r2SCAN run on orthorhombic Au₃In₂ in Fddd finished: formation energy = -0.15 eV atom⁻¹
r2SCAN run on tetragonal Mn₄Co₅ in I4/mmm finished: formation energy = -0.12 eV atom⁻¹